First-principles data

According to GGA-PBEsol, the (110) surface plane of tetragonal AlCu (P4/mmm) (slab thickness = 11.8 Å) has a mean nearest-neighbour distance of 2.556 angstrom, a height difference between the highest and lowest nuclei in the film of 10.10 angstrom and a minimum interatomic distance of 2.500 angstrom.

According to GGA-PBEsol, the (101) surface plane of tetragonal PtS (P4$_{2}$/mmc) (slab thickness = 18.1 Å) has a specific surface energy of 0.9 J m-2.